DFT results

With r2SCAN+rVV10, we obtain for Sn7Ge24TcTe32 in R3m, rhombohedral a theoretical density of 6.22 g cm⁻³, an energy relative to competing phases of 70 meV atom⁻¹ and a cohesive energy E_c of 3.31 eV/atom.

With r2SCAN meta-GGA, we obtain for La3Fe2Sb6 in P21/m, monoclinic a shear modulus of 34 GPa and a Young's modulus of 87 GPa.

With r2SCAN meta-GGA, we obtain for an O interstitial defect in Hf2Sn in Pnma, orthorhombic a binding energy of a single interstitial O atom of 4.40 eV, a V(host + one O atom) − V(host) of 6.2 Å3 and a ΔM_tot of the cell on adding one O atom of 0.00 μB.

Calculations on Co2HfSi in Fm-3m (compare: mixture) with RPBE against the same mixture relaxed again yield a RPBE formation energy with respect to the mixture of competing phases of 142 meV atom⁻¹.

Calculations on Ta10NbPd in Cmmm with r2SCAN meta-GGA yield a bulk modulus B of 205 GPa.

With r2SCAN meta-GGA, we obtain for zirconium(IV) nitride(100) in Pnma, orthorhombic (remark: on (100), C next to Zr, H to N and Zr) a dissociative adsorption barrier of gas-phase CH4 (r2SCAN) of 0.79 eV, a r²SCAN barrier height ΔE‡ for dissociating adsorbed CH4 of 0.99 eV and a r2SCAN transition-state energy for CH4 dissociation of 0.79 eV.

Calculations on Ba2CuTeO6 in I4/mmm, tetragonal with r2SCAN+U yield a bulk modulus B of 121 GPa.

Calculations on KBa3Ge2Ta2O12 in Pn-3m, cubic with r2SCAN meta-GGA yield a calculated band-gap energy of 0.0 eV.